Q: What does PBEsol give for Pd₄Ca₃SrP₄ in Pmm2 (remark: doubtful: the cell and its end members may not have kept one structure)?
A: The alloy formation enthalpy from the Pmc21 parent compounds CaPdP and SrPdP is 9.862 meV/atom.

Task: estimate the WC result for Pd₄CaSr₃P₄ in Pmm2 (remark: doubtful: it includes the strain energy of another functional's geometry).
Answer: alloy formation enthalpy from the Pmc21 parent compounds CaPdP and SrPdP 7.275 meV/atom